DFT results

formula & case & method & relaxation volume (charge +2, Fermi level at the valence band top) [Å³] & relaxation volume (charge +2, Fermi level at the conduction band bottom) [Å³] & slope of the formation energy with tensile biaxial strain in the (001) plane (charge +2, Fermi level at the valence band top) [meV/%] & slope of the formation energy with tensile strain under uniaxial stress along [110] (charge +2, Fermi level at the valence band top, minimum over orientations) [meV/%] & slope of the formation energy with tensile strain under uniaxial stress along [110] (charge +2, Fermi level at the valence band top, maximum over orientations) [meV/%] \\
\hline
cubic diamond (carbon) & substitutional O complexed with substitutional S, most stable configuration of each charge state & r2SCAN & 10.5 & 12.2 & -529 & -355 & -167 \\